1. orthorhombic Mn1 S3 Sr2 (space group Pnma): Boltzmann equation in r2SCAN+rVV10 (remark: without scattering by spins) max/min LTC anisotropy at room temperature (DFT-r2SCAN + BTE) 2.07, r2SCAN BTE phonon thermal conductivity κ_ph in the direction of poorest heat conduction at room temperature 1.68 W/(m K), average lattice thermal conductivity at room temperature (r2SCAN+rVV10) 2.5 W/(m K)
2. tetragonal Ag2 Be1 Ge1 S4 (space group I-4), carriers: holes: HSE06 with spin-orbit coupling where it matters, averaged at 300 K, over all directions average effective mass of holes with the HSE06 hybrid functional 1.185 m_e